1. pristine monoclinic ZrO$_2$(001), Mo atom (in ClMoO2; bonded to 2 O and Cl, and to 2 O of the surface) of reacted MoO2Cl2 (split into ClMoO2 (on O and Zr) and Cl (on Zr)), surface concentration Γ = 0.93 nm⁻²: PBEsol ΔSCF on r2SCAN+rVV10 geometries (remark: its lab check passed, but had no case like this; the surface is metastable, as it has a lower form; its calibration, in a metal, may not carry over; other products may be lower; less sure, as electrons probably drifted into a level that the hole pulls down; functionals disagree widely; less sure for a transition metal in a compound) core-level Mo 3d5/2 binding energy (from the vacuum level of the adsorbate-free surface, calibrated to one measured line) 237.79 eV
2. MgO in Fm-3m, Ga on Mg's site next to Ti on Mg's site, charge -1, spin 1, about C2v symmetry, nucleus: Mg with 6 O at 2.10 to 2.15 Å, 2.87 Å from the atom with the most spin, mean of 4 alike: r2SCAN on HSE06 geometries quadrupole coupling eQVzz/h of ²⁵Mg 3.07 MHz, net spin on the atom (in its Voronoi cell) 0.016 electrons
3. surface Al(CH$_3$)$_3$ splitting into Al(CH$_3$)$_2$ and CH$_3$, all adsorbed, on Al/Ir-terminated IrAl(110) precovered with 9.8 F per nm², in-plane cell area 1.02 nm²: RPBE//rev-vdW-DF2 (remark: the surface itself rearranges; an adsorbed state may be short-lived; the layer rearranges into a higher form than its reference, and a lower one may exist; the layer has a lower arrangement that the search missed; the search may have missed a lower arrangement of the layer; may include a further rebuilding of the surface; an earlier saddle may be higher) reverse activation barrier from the separately adsorbed products 1.40 eV
4. zinc-blende gallium arsenide, B substitutional on Ga next to a Sn substitutional on Ga (B$_{Ga}$–Sn$_{Ga}$), charge +1, Cs symmetry, local vibrational mode: the highest of 3: RPBE at r2SCAN's lattice harmonic wavenumber (64-site cell, one k-point) 525 cm-1
5. α-cristobalite SiO$_2$(101) with a single-silanol density of 4.9 nm⁻², band of the Si-O stretch of OH bonded to Si (mixed with the motion of the slab's own bonds; the higher in wavenumber of 2 such; 2 modes per cell) at the reacting site after the step O-H* + HfCl4 → O-HfCl3* + HCl, in-plane cell area of 1.6 nm²: r2SCAN+rVV10 (remark: such values missed their lab check in r2SCAN+rVV10; the product may have lower forms) harmonic wavenumber (intensity-weighted mean) 983 cm-1, harmonic wavenumber with D in place of H 959 cm-1
6. unpassivated diamond (100) 2×1 with symmetric dimers, C atom (bonded to O and 2 C, and to C of the surface; one of 2 alike) of intact adsorbed acetylacetone (enol), surface concentration Γ = 0.99 nm⁻²: HSE06 ΔSCF on r2SCAN+rVV10 geometries (remark: at best metastable, as a reacted form is lower) core-level C 1s binding energy (from the vacuum level of the adsorbate-free surface, calibrated to one measured line) 291.90 eV, core-level C 1s binding-energy shift (relative to the substrate's own line) 0.90 eV
7. Si(001)/SiO$_2$/HfO$_2$ stack, O atom (bonded to 3 Hf at 1.98 to 2.16 Å; 1.6 Å from the defect's centre; 0.9 Å into the amorphous HfO2 from the SiO2/HfO2 interface nearest the channel's upper face) at an O vacancy (charge 0; 1.6 Å into the amorphous HfO2 from the SiO2/HfO2 interface nearest the channel's upper face) in a stack: PBEsol ΔSCF on HSE06 geometries (remark: atoms' shifts narrowly missed their lab check; one small model of the interface; atoms move off their sites; the defect has rebonded away from its first site; a final state kept from drawing electrons into an empty level; without the defect, a final state kept from drawing electrons into an empty level) core-level O 1s binding-energy shift (relative to the same atom without the defect) -0.60 eV, initial-state part of the O 1s shift (relative to the same atom without the defect) -0.51 eV, final-state (screening) part of the O 1s shift (relative to the same atom without the defect) -0.09 eV
8. fluorinated monoclinic HfO$_2$(-111) surface (18.3 F/nm²), surface Hf atom (bonded to 3 O and 4 F, and to F of the adsorbate; 2.2 Å below the adsorbate-free surface's top heavy atom) beside intact adsorbed hexafluorobutadiene, surface concentration Γ = 0.76 nm⁻²: HSE06 ΔSCF on r2SCAN+rVV10 geometries (remark: its lab check passed, but had no case like this; the surface is metastable, as it has a lower form; less sure, as electrons probably drifted into a level that the hole pulls down; less sure for a transition metal in a compound) core-level Hf 4f7/2 binding-energy shift (relative to the substrate's own line) 1.10 eV
9. non-crystalline In-Ga oxide of metal composition In:Ga = 1:5, O atom (bonded to 3 Ga; to 4 Ga without the defect; 3.40 Å from the defect) at interstitial H (charge -1; as a hydroxyl; nearest metals Ga at 2.3 Å, Ga at 2.8 Å, Ga at 2.8 Å, Ga at 2.8 Å and Ga at 3.2 Å): DFT-r2SCAN (remark: not checked against measurements; a learned potential made the glass; the structure isn't a minimum in HSE06; metals trap two of the electrons, and in HSE06 such forms are almost never as stable as charge +1; without the cell's charged background, about 0.2 eV higher per unit of positive charge; with the core hole its sign may differ) initial-state O 1s binding-energy shift (relative to its element's mean in the defect-free film) -0.39 eV, initial-state O 1s binding-energy shift (relative to the same atom without the defect) -0.32 eV
10. bare Si0.5Ge0.5(100), with buckled dimers (p(2×2)), F atom (bonded to Si of the surface; F-surface Si 1.62 Å) of reacted XeF2 (split into Xe (with no bond to the surface) and 2 × F (on Si)), coverage 0.82 per nm²: PBEsol ΔSCF on r2SCAN+rVV10 geometries (remark: not checked against measurements; one random arrangement of the alloy; other products may be lower) core-level F 1s binding-energy shift (relative to F bonded to Xe in gaseous XeF2) -1.46 eV
11. Pb/1H-MoSe$_2$ monolayer with one upper-face Se monovacancy (one Pb atom, no substrate): RPBE on r2SCAN+rVV10 geometries (remark: the same calculation in r2SCAN+rVV10 missed its lab check) energy relative to an adatom on the pristine sheet (at its deepest site) -1.86 eV, energy relative to an adatom on the pristine sheet (at the transition state for passing through) 4.53 eV
12. reaction Ti(N(CH3)2)4* → Ti(N(CH3)2)3* + N(CH3)2* on Si-terminated C54-TiSi2(111) precovered with 3.9 N(CH3)2 per nm², in-plane cell area 1.82 nm²: optB88-vdW//rev-vdW-DF2 (remark: the same calculation in rev-vdW-DF2 missed its lab check on clean surfaces' barriers; the search may have missed a lower arrangement of the layer; it binds differently on the clean surface) energy of the transition state less that on the clean surface, both relative to the gas 3.14 eV
13. gas-phase addition of SiH$_2$Cl$_2$ to CrO$_2$Cl$_2$ to form CrO(SiH$_2$ClO)Cl$_3$: ωB97M-V//ωB97X-D3(BJ) (remark: not checked against measurements; part of the path wasn't followed, so the barrier may be higher) activation enthalpy at 298 K (from separated reactants, singlet path) 127.1 kJ/mol
14. aqueous cleavage of the Ge-Ge bond of Ge(OH)-Ge at a corner of a ten-atom cage cut from germanium and capped with H, as on a (111) face (a cluster model of germanium) by water, neat H₂O, associative path, 3 added explicit H₂O: ωB97M-V/SMD//B3LYP-D4 (remark: this method missed its lab check; no saddle was found, so a constrained structure stands in for it) electronic energy of the second transition state relative to the separated reactants (Ge-Ge breaks) 95.3 kJ/mol
15. a-InGaZnO (In:Ga:Zn = 1:3:2), Zn atom (bonded to 4 O; 3.26 Å from the defect) at an O vacancy (charge +2; the missing O was bonded to 1 In and 2 Ga; nearest metals Ga at 2.4 Å, In at 2.5 Å, Ga at 2.5 Å, Zn at 2.9 Å and Zn at 3.3 Å): DFT-r2SCAN (remark: not checked against measurements; a learned potential made the glass; without the cell's charged background, about 0.2 eV higher per unit of positive charge; with the core hole its sign may differ) initial-state Zn 1s binding-energy shift (relative to its element's mean in the defect-free film) -0.31 eV, initial-state Zn 1s binding-energy shift (relative to the same atom without the defect) -0.17 eV
16. non-crystalline In-Zn oxide of metal composition In:Zn = 2:1, O atom (bonded to 1 In and 2 Zn; 2.60 Å from the defect) at an O vacancy holding one H (charge -1; as H on metal; the missing O was bonded to 2 In and 2 Zn; nearest metals Zn at 1.8 Å, In at 1.8 Å, Zn at 2.3 Å, In at 2.3 Å and Zn at 3.3 Å): DFT-r2SCAN (remark: such values missed their lab check; a learned potential made the glass; the structure isn't a minimum in HSE06; it may ionize in a larger cell; metals trap two of the electrons, and in HSE06 such forms are almost never as stable as charge +1) quadrupole coupling C_Q of ¹⁷O 3.67 MHz, field-gradient asymmetry η 0.80
17. an adlayer of CH3O on Si/Ti-terminated Ti5Si3(0001), 1.44 nm² cell: optB88-vdW//rev-vdW-DF2 (remark: not checked against measurements; the program warned about an electronic state) mean formation energy per adsorbate (0.7 per nm², against CH4(g), H2O(g) and H2(g)) -1.56 eV, mean formation energy per adsorbate (2.8 per nm², against CH4(g), H2O(g) and H2(g)) -1.23 eV, mean formation energy per adsorbate (3.5 per nm², against CH4(g), H2O(g) and H2(g)) -1.07 eV, mean formation energy per adsorbate (4.2 per nm², against CH4(g), H2O(g) and H2(g)) -0.95 eV, mean formation energy per adsorbate (5.6 per nm², against CH4(g), H2O(g) and H2(g)) -0.78 eV
18. trisilylamine adsorbed on Ge(100)-(2×1), with one OH and one H on each dimer, and every OH on the same side of the row, coverage 0.78 per nm², reacted: split into Si3NOH9 (with OH from the surface, unbound) and H (on Ge), 1 Si-H bond opened: r2SCAN+rVV10 (remark: not checked against measurements; other products may be lower) reactive adsorption energy from the gas (negative if exothermic) -1.61 eV
19. 4H-SiC in P63mc, Cl on C's site next to Ti on Si's site, 4H polytype, charge +1, spin 1, on the quasi-cubic site of C and the quasi-cubic site of Si, about Cs symmetry, nucleus: C with 4 Si at 1.87 to 1.89 Å, 5.98 Å from the atom with the most spin: PBEsol on HSE06 geometries (remark: the ground state is unsure) isotropic ¹³C hyperfine coupling a 14.1 MHz, axial ¹³C hyperfine coupling b (A∥ = a + 2b) 0.60 MHz, net spin on the atom (in its Voronoi cell) 0.025 electrons
20. clean Si(100)-p(2×2) buckled-dimer surface after addition of 5.1 HCl per nm², recoil ejection of H from the surface, H recoil perpendicular to and away from the surface, site 0.81 Å below the outermost atom, 1 H–Si surface bond, cell area 1.18 nm², 0 K: DFT-r2SCAN (remark: Bader's method divides the host's own bonds unreliably) mean Bader charge of the Si bonded to it (before the kick) 1.39 e
21. SnO$_2$(110) (rutile, fluorinated, 4.7 terminal F nm⁻² + 4.7 bridging F nm⁻²), O atom (in Cl2MoO2; bonded to Mo, and to Sn of the surface) of reacted MoO2Cl2 (turned into Cl2FMoO2 (with F from the slab, on F and Sn)), surface concentration Γ = 0.78 nm⁻²: HSE06 ΔSCF on r2SCAN+rVV10 geometries (remark: its lab check passed, but had no case like this; other products may be lower) core-level O 1s binding energy (from the vacuum level of the adsorbate-free surface, calibrated to one measured line) 537.18 eV, core-level O 1s binding-energy shift (relative to the substrate's own line) -1.56 eV
22. amorphous In-Ga-Zn oxide (In:Ga:Zn = 4:1:1), In atom (neighbours O at 2.07, 2.08, 2.12, 2.24 and 2.34 Å; nearest metal Zn at 3.00 Å; 2.47 Å from the defect) at an O vacancy with one H 3.5 Å away (charge 0; as H on metal; the missing O was bonded to 2 In, 1 Ga and 1 Zn; the metals nearest to the vacant site are Zn at 1.9 Å, In at 1.9 Å, Zn at 2.7 Å, In at 2.7 Å and In at 3.5 Å): LAK on r2SCAN geometries (remark: not checked against measurements; a learned potential made the glass; it may ionize in a larger cell; the isotropic part lacks core polarization; this form is never the stable one in HSE06) isotropic ¹¹⁵In hyperfine coupling 49.2 MHz, principal ¹¹⁵In hyperfine value (smallest in size) 45.4 MHz, principal ¹¹⁵In hyperfine value (middle in size) 46.1 MHz, principal ¹¹⁵In hyperfine value (largest in size) 56.2 MHz
23. SiH$_3$CH$_3$* dissociation to SiH$_2$CH$_3$* and H* on the Ni/Si-terminated NiSi(111) surface at a preadsorbed CH$_2$CHCH$_2$ coverage of 1.7 nm⁻², in-plane cell area 1.16 nm²: harmonic transition-state theory on RPBE//rev-vdW-DF2 (remark: the reactant is unbound in this method, so this means little) log10 of the forward rate constant in s⁻¹ (200 °C) 9.6, log10 of the forward rate constant in s⁻¹ (300 °C) 9.9, log10 of the forward rate constant in s⁻¹ (400 °C) 10.2
24. bare Co(0001) facet, reaction TaCl5 → TaCl4* + Cl* (dissociative adsorption), A = 0.84 nm² per surface cell: transition-state theory on rev-vdW-DF2//r2SCAN+rVV10 (remark: r2SCAN+rVV10 missed its lab check on barriers) log10 of the rate constant of crossing the barrier in s⁻¹ (from the adsorbed state, 100 °C) 11.2, log10 of the rate constant of crossing the barrier in s⁻¹ (from the adsorbed state, 200 °C) 11.5, log10 of the rate constant of crossing the barrier in s⁻¹ (from the adsorbed state, 300 °C) 11.7, log10 of the rate constant of crossing the barrier in s⁻¹ (from the adsorbed state, 400 °C) 11.8